Calculated properties

Compound	Symmetry	Case	Functional	Remark	Average electron effective mass [m₀]
HfZrSiGeTe8	-	sheet, +2% uniaxial strain along a shortest lattice vector	r2SCAN	-	0.30
tetragonal AlNbO4	P-4m2	under 10 GPa	PBE	doubtful	0.71
Li8HfO6	R-3	-	rSCAN	doubtful	1.70
tetragonal NaLaSn2O6	P4/mmm	-	PBE	-	0.20